Simulation summary

When the recoil ejection of HfBr from the surface of initially bare monoclinic HfO2(-111), then modified (O replaced by 2 Br: 3.1 per nm²) (kick along the outward normal to the group HfBr as a whole with ligands that it shared with its neighbours, which has 4 Hf-O, 1 Hf-Br and 1 Br-Hf bonds to the surface and whose Hf lies 2.50 Å below the highest atom, 1.31 nm² cell at 0 K, one trajectory after a recoil of 27.44 eV, the departing fragment being the kicked atoms with any ligands that hung on them, less any that have broken away) is calculated with r2SCAN molecular dynamics, the fragment rise at 275.31 fs is 6.52 angstrom.